Calculations on Pb2HfZrO6 [P4/mmm] (at 5 GPa) with DFT (r2SCAN) yield a volume of 13.7 Å³/atom.
Calculations on TiNb$_{3}$C$_{2}$N$_{2}$ [P$\bar{6}$m2] with DFT (PBE) yield a lattice constant a of 3.039 Å, a lattice constant c of 10.73 Å, a density of 7.327 g/cm³ and a mean distance to the nearest neighbour of 2.187 Å.
With DFT (PBE), we obtain for Zn2ZrTiO6 [R-3] (R-3 order with 100% unlike pairs) a hole mass (harmonic mean over directions) of 2.061 m_e and an energy relative to the R3 order of 5.963 meV/atom.
With DFT (r2SCAN), we obtain for CdAlInTe$_{4}$ [I$\bar{4}$] a theoretical band gap of 1.55 eV.